Computed values

At the DFT-r2SCAN level, the (116) tetragonal Y2MgAu6 surface (I4/mmm) shows a surface energy of 1.07 J/m^2.